Simulation summary

* Dy-doped zinc-blende GaN (8.33% of cations replaced), stress-free, one quasi-random Ga44Dy4N48 cell: HSE06 on r²SCAN+rVV10 geometries (remark: this method missed its lab check; 4f levels left out) calculated band gap (counting any defect levels) 3.07 eV